Calculated properties

[r2SCAN] Ni5Ca6LiN6 in P2/m, #10: magnetization M = 0.00 μB/atom
[r2SCAN+U] InFe3O6 in Cm, #8: ρ = 5.63 g cm⁻³, signed distance to the hull of all other phases (positive above) = 100 meV atom⁻¹
[r2SCAN+rVV10] Ga2Ge3Bi5 in P21/m, #11: ΔH_f = 0.07 eV atom⁻¹
[r2SCAN] Ba2BiSbO6 in Fm-3m: calculated bandgap = 2.21 eV
[r2SCAN] Al5Fe6Ge in P2/m, #10: average volume per atom = 12.8 Å3/atom
[r2SCAN+rVV10] Te2S5 in P3121, #152: ρ = 3.64 g cm⁻³, signed distance to the hull of all other phases (positive above) = 40 meV atom⁻¹, energy of cohesion = 2.87 eV atom⁻¹
[r2SCAN] AlMn3Hf2 in R-3m, #166: largest atomic magnetic moment = 3.24 μB, saturation magnetic polarisation J_s = 0.00 T, absolute value of the spin polarization at E_F = 0.00 %, E(lowest non-FM order) − E(FM) = -84 meV per magnetic atom
[HSE06] Cr2CdSeS3 in Imm2, #44: largest atomic magnetic moment = 2.90 μB, saturation magnetic polarisation J_s = 0.49 T
[r2SCAN] Be4LiP3 in I4mm, #107: calculated bandgap = 0.86 eV
[r2SCAN] MoZn3O6 in P2, #3: magnetization M = 0.00 μB/atom
[r2SCAN+U] cobalt pyroarsenate in P-31m, #162: ρ = 4.23 g cm⁻³, signed distance to the hull of all other phases (positive above) = 35 meV atom⁻¹
[r2SCAN+rVV10] CrYS3 in Pnma, #62: ΔH_f = -1.74 eV atom⁻¹
[r2SCAN+U] GaFe7Mn2Ba2O16 in P2, #3: average volume per atom = 13.0 Å3/atom
[r2SCAN+U+rVV10] V2FeO4 in Fd-3m, #227: ρ = 4.87 g cm⁻³, signed distance to the hull of all other phases (positive above) = -26 meV atom⁻¹ [measured: density = 4.89 g/cm³ (spinel, X-ray density)]
[r2SCAN] Mg6FeRu3 in R32: average volume per atom = 16.5 Å3/atom
[r2SCAN] Mn2NF in P-3m1, #164: ΔH_f = -1.20 eV atom⁻¹